Simulation summary

## orthorhombic hafnium tungsten oxide HfWO5 (#51), Nb_W center, substitution level 1/4
GGA-PBE results
lattice constant a: 7.488 angstrom
b-axis length: 3.873 angstrom
lattice constant c: 6.326 angstrom
mean dopant–neighbour distance over the 6 closest atoms: 1.982 angstrom
relative change in volume per atom: 1.364 %

## rhombohedral Pb2STe (#166), (11-20) surface, 8.7-Å-thick slab
r²SCAN results
remark: doubtful: it includes the strain energy of another functional's geometry
surface energy γ: 0.3 J m⁻²